Computed values

β-(In0.125Ga0.875)2O3/β-(Al0.75In0.25)2O3 interface, (010) orientation, at the in-plane lattice constant of β-(In0.125Ga0.875)2O3 | a dielectric-dependent hybrid with spin–orbit coupling (remark: this method failed a lab check: barrier for holes) | VBO (β-(In0.125Ga0.875)2O3 relative to β-(Al0.75In0.25)2O3) 0.168 eV
InGaN (In content 12.5%)/InGaN (In content 37.5%) interface, (101̄0) orientation, at the in-plane lattice constant of In₀.₁₂₅Ga₀.₈₇₅N | HSE06 with spin–orbit coupling (remark: this method failed a lab check: barrier for holes) | VBO (In₀.₁₂₅Ga₀.₈₇₅N relative to In₀.₃₇₅Ga₀.₆₂₅N) -0.221 eV
NaSbO3/PbTiO3 on LaGaO3(001) | a dielectric-dependent hybrid with spin–orbit coupling | VBO (NaSbO₃ relative to PbTiO₃) -1.98 eV | theoretical band gap Eg of NaSbO₃ 3.39 eV | theoretical band gap Eg of PbTiO₃ 2.38 eV
Sr₀.₅Pb₀.₅TiO₃/CaSnO₃ interface, (001) orientation, at the in-plane lattice constant of SrTiO₃ | a dielectric-dependent hybrid with spin–orbit coupling | VBO (Sr₀.₅Pb₀.₅TiO₃ relative to CaSnO₃) 1.87 eV | theoretical band gap Eg of Sr₀.₅Pb₀.₅TiO₃ 2.54 eV | theoretical band gap Eg of CaSnO₃ 5.19 eV